* KLa2CuTeS3 (space group Cmcm), element: Cu: PBEsol, harmonic Cu RMS thermal displacement per Cartesian direction at 298 K from PBEsol 0.142 angstrom
* delafossite CuRhO2, element: Cu: PBEsol, harmonic Cu RMS thermal displacement per Cartesian direction at 298 K from PBEsol 0.112 angstrom